compound, case, functional, closest W-C distance [angstrom]
gaseous W(vtms)(CO)4⁺, "doublet, rearranged, cation of: tetracarbonyl(vinyltrimethylsilane)tungsten", ωB97X-D3(BJ), 2.032